Computed values

According to r2SCAN meta-GGA, V_O+H+F near the interface of amorphous SiO2 on amorphous InGaZnO4 (5.6 angstroms inside the SiO2 (amorphous) from interface 1) (remark: one site in one model; a lower state of another sort isn't counted; not checked against measurements) has a binding energy (positive if bound) relative to free H and F atoms, charge +2 before and after of 8.21 eV, an energy released on binding free H and F atoms, Fermi level at the valence band maximum of amorphous InGaZnO4 of 8.21 eV, an E_bind (positive = bound) referenced to single H and F atoms in vacuum, EF = (E_VBM + E_CBM)/2 of a-InGaZnO4 of 8.21 eV and a binding energy relative to a free H atom and a free F atom (positive if bound), Fermi level at the CBM of amorphous InGaZnO4 of 8.21 eV.
According to HSE06 hybrid DFT, an N vacancy with added H and F near the interface of Al2O3 on GaN(0001) (Al2O3/GaN interface 1, gallium-polar (0001) orientation of the GaN, 1.5 Å into the GaN) (remark: one site in one model; the defect moves or rebonds away from this site; includes a wider rearrangement of the stack; its depth differs with its charge; not checked against measurements) has a binding energy (positive if bound) relative to free H and F atoms, charge +2 before and after of 6.12 eV and a binding energy (positive if bound) relative to a free H atom and a free F atom (Fermi level at mid-gap of GaN) of 6.25 eV.
According to r2SCAN meta-GGA, V_O+H+F near the interface of amorphous Al2O3 on amorphous SiO2 (0.6 angstroms inside the Al2O3 (amorphous) from interface 1) (remark: one site in one model; not checked against measurements) has a binding energy (positive if bound) relative to free H and F atoms, charge 0 before and after of 8.04 eV, an E_bind (positive = bound) referenced to single H and F atoms in vacuum, EF = (E_VBM + E_CBM)/2 of a-Al2O3 of 8.04 eV and a binding energy relative to a free H atom and a free F atom (positive if bound), Fermi level at the CBM of amorphous Al2O3 of 8.04 eV.
According to HSE06 hybrid DFT, V_O+H+F near the interface of amorphous HfO2 on amorphous SiO2 (0.3 angstroms inside the HfO2 (amorphous) from interface 1) (remark: one site in one model; not checked against measurements) has a binding energy (positive if bound) relative to free H and F atoms, charge +1 before and after of 6.95 eV, a binding energy (positive if bound) relative to free H and F atoms, charge 0 before and after of 8.01 eV and a binding energy relative to a free H atom and a free F atom (positive if bound), Fermi level at the CBM of amorphous HfO2 of 9.62 eV.